r2SCAN with spin-orbit coupling predicts that Ti₁₀OsSb₅ in I422 has an average spin splitting at the Fermi level (r2SCAN) of 20 meV.